DFT-r2SCAN run on Fe₅Mn (Amm2) finished: formation energy = 0.15 eV/atom
DFT-r2SCAN run on Al₉CaMn₃ (C2/m) finished: formation energy = -0.27 eV/atom
r²SCAN+rVV10 run on ZrSeS (P3m1) finished: volume = 24.3 Å³/atom
r²SCAN+rVV10 run on La3SnSi (Cmmm) finished: shear modulus = 31 GPa, Young's modulus = 77 GPa
r²SCAN+rVV10 run on Bi₂Ti₄Zn (I4/mcm) finished: volume = 20.0 Å³/atom
r²SCAN+U run on Cu11Mn13O32 (C2/m) finished: bulk modulus = 163 GPa
DFT-r2SCAN run on B₂Nb₃ (111) surface (P4/mbm) finished: work function = 4.35 eV; vs measured: B2Nb3 (P4/mbm): work function = 3.35 eV (extrapolated to 0 K from linear high-temperature dependence)
the RPA on formation and cohesion (on r²SCAN's orbitals) run on Ruddlesden-Popper MnO₄Sr₂ finished: cohesive energy by the RPA = 4.92 eV per atom
G0W0 with the Bethe-Salpeter equation (from r²SCAN) run on Li₆Si₂O₇ (lithium pyrosilicate) (P4̄2₁m) finished: energy of the lowest direct exciton by G0W0 and the Bethe-Salpeter equation = 7.31 eV, theoretical binding energy of the exciton that the optical gap counts = 1.28 eV
DFT-r2SCAN run on BeAl2SiN4 (I-42m) finished: bulk modulus = 219 GPa
DFT-r2SCAN run on rock-salt NbC (Fm-3m) finished: net magnetic moment = 0.00 μB/atom
DFT-r2SCAN run on LiSrAsO4 (P61) finished: density = 4.06 g/cm³, energy above competing phases = 12 meV/atom, cohesive energy = 4.86 eV/atom
DFT-r2SCAN run on NdVGe3 (P63/mmc), (10-10) surface finished: work function = 4.21 eV
r²SCAN+rVV10 run on GaNb4Te4Se4 (R3m), (01-12) surface finished: surface energy = 0.50 J/m2
DFT-HSE06 run on AgLi₂Sb (F4̄3m) finished: theoretical least direct gap = 0.91 eV
DFT-r2SCAN run on CoGaMg (Imma), element: Co finished: mean screening shift of Co 2p3/2 = -0.66 eV